First-principles data

HSE06 on r²SCAN geometries run on amorphous oxide of Ga and Zn in the atomic ratio 2:1, Ga atom (bonded to 4 O at 1.84 to 1.89 Å) (the higher in coupling of 2 such), defect-free quenched configuration #4 (remark: such values missed their lab check; a learned potential made the glass) finished: gallium-71 quadrupolar coupling C_Q = 26.0 MHz
r2SCAN run on amorphous mixed oxide of indium, gallium and zinc in the atomic proportions 2:3:1, Ga atom (bonded to 4 O at 1.81 to 1.87 Å) (the 3rd highest in coupling of 3 such), defect-free quenched configuration #7 (remark: such values missed their lab check; a learned potential made the glass; the sign means little, as η is near 1) finished: gallium-71 quadrupolar coupling C_Q = -10.9 MHz, quadrupole asymmetry parameter η = 0.96
LAK on r²SCAN geometries run on amorphous Ga2O3, Ga atom (bonded to 5 O; to 4 O without the defect; 3.11 Å from the defect) at an O vacancy (charge +2; the missing O was bonded to 4 Ga; nearest metals Ga at 2.0 Å, Ga at 2.1 Å, Ga at 2.5 Å, Ga at 2.7 Å and Ga at 3.1 Å) (remark: such values missed their lab check; a learned potential made the glass) finished: gallium-71 quadrupolar coupling C_Q = 12.8 MHz
HSE06 on r²SCAN geometries run on amorphous oxide of Ga and Zn in the atomic ratio 5:1, Ga atom (bonded to 5 O at 1.89 to 2.08 Å), defect-free quenched configuration #8 (remark: such values missed their lab check; a learned potential made the glass) finished: gallium-71 quadrupolar coupling C_Q = 19.3 MHz
r2SCAN run on amorphous Ga-Zn oxide (Ga:Zn = 1:1), Ga atom (bonded to 4 O and 1 H; to 5 O without the defect; 1.73 Å from the defect) at an O vacancy holding one H (charge -1; as H on metal; the missing O was bonded to 1 Ga and 3 Zn; nearest metals Zn at 1.7 Å, Ga at 1.7 Å, Zn at 1.8 Å, Zn at 2.1 Å and Zn at 3.7 Å) (remark: such values missed their lab check; a learned potential made the glass; it may ionize in a larger cell; metals trap two of the electrons) finished: gallium-71 quadrupolar coupling C_Q = 10.5 MHz, quadrupole asymmetry parameter η = 0.52
r2SCAN run on amorphous In-Ga oxide (In:Ga = 2:1), Ga atom (bonded to 5 O; 3.60 Å from the defect) at an O vacancy holding one H (charge +1; as H on metal; the missing O was bonded to 3 In and 1 Ga; nearest metals In at 2.2 Å, In at 2.2 Å, In at 2.2 Å, Ga at 2.3 Å and Ga at 4.0 Å) (remark: such values missed their lab check; a learned potential made the glass) finished: gallium-71 quadrupolar coupling C_Q = 17.4 MHz, quadrupole asymmetry parameter η = 0.51
HSE06 on r²SCAN geometries run on amorphous In-Ga-Zn oxide (In:Ga:Zn = 1:3:2), Ga atom (bonded to 4 O; to 5 O without the defect; 2.34 Å from the defect) at an O vacancy (charge +2; the missing O was bonded to 3 Ga and 1 Zn; nearest metals Ga at 2.1 Å, Ga at 2.3 Å, Ga at 2.3 Å, Zn at 2.4 Å and Ga at 3.0 Å) (remark: such values missed their lab check; a learned potential made the glass; the sign means little, as η is near 1) finished: gallium-71 quadrupolar coupling C_Q = 18.9 MHz
LAK on r²SCAN geometries run on amorphous In-Ga oxide (In:Ga = 1:5), Ga atom (bonded to 5 O; 3.86 Å from the defect) at an O vacancy (charge 0; the missing O was bonded to 1 In and 2 Ga; nearest metals Ga at 1.4 Å, In at 2.0 Å, Ga at 2.7 Å, Ga at 2.9 Å and Ga at 3.3 Å) (remark: such values missed their lab check; a learned potential made the glass) finished: gallium-71 quadrupolar coupling C_Q = -7.0 MHz
LAK on r²SCAN geometries run on glassy InGaZnO4, Ga atom (with a share of the trapped electrons; neighbours O at 1.92, 1.93 and 2.00 Å; H at 1.96 Å; nearest metal Ga at 2.49 Å; 1.47 Å from the defect) at an O vacancy holding one H (charge -1; as H on metal; the missing O was bonded to 2 Ga and 1 Zn; nearest metals Ga at 1.5 Å, Ga at 1.5 Å, Zn at 2.0 Å, Zn at 3.8 Å and In at 3.8 Å) (remark: such values missed their lab check; a learned potential made the glass; metals trap two of the electrons, and in HSE06 such forms are almost never as stable as charge +1) finished: gallium-71 quadrupolar coupling C_Q = -17.5 MHz, quadrupole asymmetry parameter η = 0.40
r2SCAN run on amorphous In-Ga-Zn oxide (In:Ga:Zn = 5:1:6), Ga atom (bonded to 4 O; 2.79 Å from the defect) at interstitial H (charge -1; as a hydroxyl; nearest metals Zn at 2.6 Å, In at 2.7 Å, Ga at 2.8 Å, Zn at 2.8 Å and In at 2.8 Å) (remark: such values missed their lab check; a learned potential made the glass; it may ionize in a larger cell; metals trap two of the electrons, and in HSE06 such forms are almost never as stable as charge +1) finished: gallium-71 quadrupolar coupling C_Q = -5.7 MHz, quadrupole asymmetry parameter η = 0.80
r2SCAN run on amorphous mixed oxide of indium, gallium and zinc in the atomic proportions 2:1:3, Ga atom (bonded to 4 O; 3.07 Å from the defect) at interstitial H (charge -1; as a hydroxyl; nearest metals Zn at 2.4 Å, Ga at 2.4 Å, Zn at 2.4 Å, Zn at 2.7 Å and Ga at 3.1 Å) (remark: such values missed their lab check; a learned potential made the glass; it may ionize in a larger cell; metals trap two of the electrons, and in HSE06 such forms are almost never as stable as charge +1) finished: gallium-71 quadrupolar coupling C_Q = 12.1 MHz, quadrupole asymmetry parameter η = 0.77
r2SCAN run on amorphous mixed oxide of indium, gallium and zinc in the atomic proportions 2:1:1, Ga atom (bonded to 5 O; 2.72 Å from the defect) at an O vacancy with one H 2.1 Å away (charge -1; as H on metal; the missing O was bonded to 2 Ga and 1 Zn; the metals nearest to the vacant site are Ga at 1.6 Å, Zn at 1.9 Å, Ga at 1.9 Å, Ga at 2.7 Å and Zn at 3.4 Å) (remark: such values missed their lab check; a learned potential made the glass; it may ionize in a larger cell; metals trap two of the electrons, and in HSE06 such forms are almost never as stable as charge +1) finished: gallium-71 quadrupolar coupling C_Q = 9.1 MHz, quadrupole asymmetry parameter η = 0.72